DFT results

## SnIrLa [P-62m, #189], element: Ir
r²SCAN, with a core hole results
mean EB(Ir 4f7/2) with the core hole included: 59.47 eV
span of 4f7/2 XPS binding energies over all iridium sites: 0.41 eV